Computed values

At the DFT (r2SCAN) level, Zn24Ga23SbO24N24 (space group Cm) shows a calculated band gap of 1.09 eV.
At the r²SCAN+rVV10 level, Y2Se5O13 (space group P-1, #2) shows a calculated band gap of 3.51 eV.
At the DFT (r2SCAN) level, ThTa2O7 (space group Cmcm, #63) shows a calculated band gap of 3.29 eV.
At the HSE06 with spin-orbit coupling level, LuBiTe3 (space group R3m, #160) shows a calculated band gap of 0.08 eV.